First-principles data

Calculations on B on Al's site next to interstitial N in wurtzite AlN in P63mc (charge -1, Cs symmetry) with HSE06 at r2SCAN's lattice yield a shortest N–B bond length at the defect of 1.470 Å.